Computed values

## amorphous InGaZnO_x (In/Ga/Zn molar ratio 3/1/1), metal with a share of the trapped electrons at an O vacancy holding one H (charge -1; with two electrons trapped on metals)
LAK on r²SCAN geometries results
remark: such values missed their lab check; a learned potential made the glass; most sites may ionize in a larger cell; some sites include a lasting rearrangement of the glass; most sites are probably less stable than at charge +1
site-averaged magnitude of the ⁷¹Ga NMR quadrupolar coupling C_Q (5 such Ga sites): 23.7 MHz
lower end of the range of unsigned ⁷¹Ga quadrupole couplings C_Q at 5 such gallium sites: 17.0 MHz
greatest absolute value of e²qQ/h (C_Q) for ⁷¹Ga among 5 such sites occupied by gallium: 36.3 MHz
⁷¹Ga NMR C_Q magnitude spread (1σ, 5 sites where that atom is Ga): 7.6 MHz

## amorphous InGaZnO_x (In/Ga/Zn molar ratio 4/2/3), nearest metal to an H on metal at an O vacancy holding one H (charge -1; with two electrons trapped on metals)
LAK on r²SCAN geometries results
remark: such values missed their lab check; a learned potential made the glass; some sites may ionize in a larger cell; some sites include a lasting rearrangement of the glass; most sites are probably less stable than at charge +1
site-averaged magnitude of the ⁷¹Ga NMR quadrupolar coupling C_Q (5 such Ga sites): 21.3 MHz
lower end of the range of unsigned ⁷¹Ga quadrupole couplings C_Q at 5 such gallium sites: 16.0 MHz
greatest absolute value of e²qQ/h (C_Q) for ⁷¹Ga among 5 such sites occupied by gallium: 25.9 MHz
⁷¹Ga NMR C_Q magnitude spread (1σ, 5 sites where that atom is Ga): 4.4 MHz

## amorphous InGaZnO_x (In/Ga/Zn molar ratio 2/3/1), metal atom (of those within 4 Å) whose 1s level changes most at interstitial H (charge +1)
r²SCAN results
remark: such values missed their lab check; a learned potential made the glass
site-averaged magnitude of the ⁷¹Ga NMR quadrupolar coupling C_Q (5 such Ga sites): 18.1 MHz
lower end of the range of unsigned ⁷¹Ga quadrupole couplings C_Q at 5 such gallium sites: 8.1 MHz
greatest absolute value of e²qQ/h (C_Q) for ⁷¹Ga among 5 such sites occupied by gallium: 25.5 MHz
⁷¹Ga NMR C_Q magnitude spread (1σ, 5 sites where that atom is Ga): 7.5 MHz

## a-InGaZnO4 (low density, 5.24 g/cc), metal with a share of the trapped electrons at an O vacancy (charge 0)
HSE06 on r²SCAN geometries results
remark: such values missed their lab check; a learned potential made the glass; some sites aren't minima in HSE06; some sites include a lasting rearrangement of the glass
site-averaged magnitude of the ⁷¹Ga NMR quadrupolar coupling C_Q (24 such Ga sites): 21.3 MHz
lower end of the range of unsigned ⁷¹Ga quadrupole couplings C_Q at 24 such gallium sites: 9.9 MHz
greatest absolute value of e²qQ/h (C_Q) for ⁷¹Ga among 24 such sites occupied by gallium: 37.9 MHz
⁷¹Ga NMR C_Q magnitude spread (1σ, 24 sites where that atom is Ga): 7.7 MHz

## amorphous Ga-Zn oxide (Ga:Zn = 2:1), nearest metal to an H on metal at an O vacancy holding one H (charge -1; with two electrons trapped on metals)
r²SCAN results
remark: such values missed their lab check; a learned potential made the glass; most sites are probably less stable than at charge +1
site-averaged magnitude of the ⁷¹Ga NMR quadrupolar coupling C_Q (4 such Ga sites): 23.0 MHz
lower end of the range of unsigned ⁷¹Ga quadrupole couplings C_Q at 4 such gallium sites: 12.5 MHz
greatest absolute value of e²qQ/h (C_Q) for ⁷¹Ga among 4 such sites occupied by gallium: 39.8 MHz
⁷¹Ga NMR C_Q magnitude spread (1σ, 4 sites where that atom is Ga): 12.0 MHz

## amorphous In-Ga-Zn oxide (In:Ga:Zn = 2:1:1), metal with a share of the trapped electrons at an O vacancy (charge 0)
r²SCAN results
remark: such values missed their lab check; a learned potential made the glass; some sites may ionize in a larger cell
greatest absolute value of e²qQ/h (C_Q) for ⁷¹Ga among 16 such sites occupied by gallium: 31.3 MHz
⁷¹Ga NMR C_Q magnitude spread (1σ, 16 sites where that atom is Ga): 5.4 MHz

## amorphous In-Ga-Zn oxide (In:Ga:Zn = 5:1:3), nearest metal to an H on metal at an O vacancy holding one H (charge +1)
LAK on r²SCAN geometries results
remark: such values missed their lab check; a learned potential made the glass
site-averaged magnitude of the ⁷¹Ga NMR quadrupolar coupling C_Q (4 such Ga sites): 17.0 MHz
lower end of the range of unsigned ⁷¹Ga quadrupole couplings C_Q at 4 such gallium sites: 6.7 MHz
greatest absolute value of e²qQ/h (C_Q) for ⁷¹Ga among 4 such sites occupied by gallium: 22.1 MHz
⁷¹Ga NMR C_Q magnitude spread (1σ, 4 sites where that atom is Ga): 7.0 MHz

## amorphous Ga2O3 (a-Ga2O3), metal with a share of the trapped electrons at an O vacancy holding one H (charge -1; with two electrons trapped on metals)
LAK on r²SCAN geometries results
remark: such values missed their lab check; a learned potential made the glass; some sites include a lasting rearrangement of the glass; most sites are probably less stable than at charge +1
site-averaged magnitude of the ⁷¹Ga NMR quadrupolar coupling C_Q (22 such Ga sites): 27.0 MHz
lower end of the range of unsigned ⁷¹Ga quadrupole couplings C_Q at 22 such gallium sites: 16.9 MHz
greatest absolute value of e²qQ/h (C_Q) for ⁷¹Ga among 22 such sites occupied by gallium: 40.5 MHz
⁷¹Ga NMR C_Q magnitude spread (1σ, 22 sites where that atom is Ga): 6.0 MHz

## amorphous In-Ga-Zn oxide (In:Ga:Zn = 1:3:6), metal with a share of the trapped electrons at interstitial H (charge -1; with two electrons trapped on metals)
HSE06 on r²SCAN geometries results
remark: such values missed their lab check; a learned potential made the glass; some sites include a lasting rearrangement of the glass; most sites are probably less stable than at charge +1
site-averaged magnitude of the ⁷¹Ga NMR quadrupolar coupling C_Q (5 such Ga sites): 22.1 MHz
lower end of the range of unsigned ⁷¹Ga quadrupole couplings C_Q at 5 such gallium sites: 17.8 MHz
greatest absolute value of e²qQ/h (C_Q) for ⁷¹Ga among 5 such sites occupied by gallium: 25.6 MHz
⁷¹Ga NMR C_Q magnitude spread (1σ, 5 sites where that atom is Ga): 3.2 MHz

## amorphous InGaZnO_x (In/Ga/Zn molar ratio 1/4/1), metal with a share of the trapped electrons at an O vacancy holding one H (charge -1; with two electrons trapped on metals)
r²SCAN results
remark: such values missed their lab check; a learned potential made the glass; some sites may ionize in a larger cell; some sites include a lasting rearrangement of the glass; most sites are probably less stable than at charge +1
site-averaged magnitude of the ⁷¹Ga NMR quadrupolar coupling C_Q (7 such Ga sites): 22.7 MHz
lower end of the range of unsigned ⁷¹Ga quadrupole couplings C_Q at 7 such gallium sites: 13.3 MHz
greatest absolute value of e²qQ/h (C_Q) for ⁷¹Ga among 7 such sites occupied by gallium: 43.6 MHz
⁷¹Ga NMR C_Q magnitude spread (1σ, 7 sites where that atom is Ga): 10.5 MHz

## amorphous Ga-Zn oxide (Ga:Zn = 1:2), metal atom (of those within 4 Å) whose 1s level changes most at interstitial H (charge +1)
r²SCAN results
remark: such values missed their lab check; a learned potential made the glass; most sites include a lasting rearrangement of the glass
site-averaged magnitude of the ⁷¹Ga NMR quadrupolar coupling C_Q (5 such Ga sites): 14.0 MHz
lower end of the range of unsigned ⁷¹Ga quadrupole couplings C_Q at 5 such gallium sites: 9.1 MHz
greatest absolute value of e²qQ/h (C_Q) for ⁷¹Ga among 5 such sites occupied by gallium: 21.6 MHz
⁷¹Ga NMR C_Q magnitude spread (1σ, 5 sites where that atom is Ga): 5.6 MHz

## amorphous In-Ga-O with In:Ga = 2:1, metal atom (of those within 4 Å) whose 1s level changes most at an O vacancy (charge +2)
LAK on r²SCAN geometries results
remark: such values missed their lab check; a learned potential made the glass; some sites aren't minima in HSE06; some sites include a lasting rearrangement of the glass
site-averaged magnitude of the ⁷¹Ga NMR quadrupolar coupling C_Q (4 such Ga sites): 19.4 MHz
lower end of the range of unsigned ⁷¹Ga quadrupole couplings C_Q at 4 such gallium sites: 9.1 MHz
greatest absolute value of e²qQ/h (C_Q) for ⁷¹Ga among 4 such sites occupied by gallium: 30.7 MHz
⁷¹Ga NMR C_Q magnitude spread (1σ, 4 sites where that atom is Ga): 10.9 MHz

## amorphous In-Ga-O with In:Ga = 3:1, metal atom (of those within 4 Å) whose 1s level changes most at interstitial H (charge +1)
LAK on r²SCAN geometries results
remark: such values missed their lab check; a learned potential made the glass; some sites aren't minima in HSE06; some sites include a lasting rearrangement of the glass
site-averaged magnitude of the ⁷¹Ga NMR quadrupolar coupling C_Q (4 such Ga sites): 17.0 MHz
lower end of the range of unsigned ⁷¹Ga quadrupole couplings C_Q at 4 such gallium sites: 12.9 MHz
greatest absolute value of e²qQ/h (C_Q) for ⁷¹Ga among 4 such sites occupied by gallium: 20.4 MHz
⁷¹Ga NMR C_Q magnitude spread (1σ, 4 sites where that atom is Ga): 3.9 MHz

## amorphous In-Ga-O with In:Ga = 1:1, nearest metal to an H on metal at interstitial H (charge -1)
LAK on r²SCAN geometries results
remark: such values missed their lab check; a learned potential made the glass; some sites include a lasting rearrangement of the glass; most sites probably have a lower form
site-averaged magnitude of the ⁷¹Ga NMR quadrupolar coupling C_Q (10 such Ga sites): 18.7 MHz
lower end of the range of unsigned ⁷¹Ga quadrupole couplings C_Q at 10 such gallium sites: 10.2 MHz
greatest absolute value of e²qQ/h (C_Q) for ⁷¹Ga among 10 such sites occupied by gallium: 25.1 MHz
⁷¹Ga NMR C_Q magnitude spread (1σ, 10 sites where that atom is Ga): 4.8 MHz
size of the quadrupole coupling C_Q of ⁷¹Ga (mean over the 4 sites where it's bonded to 3 O and 1 H): 18.5 MHz
size of the quadrupole coupling C_Q of ⁷¹Ga (mean over the 5 sites where it's bonded to 4 O and 1 H): 18.9 MHz

## amorphous InGaZnO_x (In/Ga/Zn molar ratio 3/1/2), metal atom (of those within 4 Å) whose 1s level changes most at interstitial H (charge +1)
r²SCAN results
remark: such values missed their lab check; a learned potential made the glass; some sites aren't minima in HSE06; some sites include a lasting rearrangement of the glass
site-averaged magnitude of the ⁷¹Ga NMR quadrupolar coupling C_Q (6 such Ga sites): 16.6 MHz
lower end of the range of unsigned ⁷¹Ga quadrupole couplings C_Q at 6 such gallium sites: 8.3 MHz
greatest absolute value of e²qQ/h (C_Q) for ⁷¹Ga among 6 such sites occupied by gallium: 26.6 MHz
⁷¹Ga NMR C_Q magnitude spread (1σ, 6 sites where that atom is Ga): 7.3 MHz

## amorphous In-Ga-Zn oxide (In:Ga:Zn = 1:3:2), metal with a share of the trapped electrons at interstitial H (charge -1; with two electrons trapped on metals)
r²SCAN results
remark: such values missed their lab check; a learned potential made the glass; some sites include a lasting rearrangement of the glass; most sites are probably less stable than at charge +1
greatest absolute value of e²qQ/h (C_Q) for ⁷¹Ga among 15 such sites occupied by gallium: 31.9 MHz
⁷¹Ga NMR C_Q magnitude spread (1σ, 15 sites where that atom is Ga): 6.3 MHz

## amorphous In-Ga-Zn oxide (In:Ga:Zn = 1:2:1), metal with a share of the trapped electrons at an O vacancy (charge 0)
LAK on r²SCAN geometries results
remark: such values missed their lab check; a learned potential made the glass; some sites include a lasting rearrangement of the glass
site-averaged magnitude of the ⁷¹Ga NMR quadrupolar coupling C_Q (19 such Ga sites): 18.9 MHz
lower end of the range of unsigned ⁷¹Ga quadrupole couplings C_Q at 19 such gallium sites: 6.7 MHz
greatest absolute value of e²qQ/h (C_Q) for ⁷¹Ga among 19 such sites occupied by gallium: 28.6 MHz
⁷¹Ga NMR C_Q magnitude spread (1σ, 19 sites where that atom is Ga): 6.5 MHz